DFT results

CF4 adsorbed on bare Al(111), coverage 0.91 per nm², intact
functional: r2SCAN+rVV10
d_min(F_ads···Al_surf), nonbonded: 3.60 Å
largest change in carbon-fluorine bond length on adsorption: -0.001 Å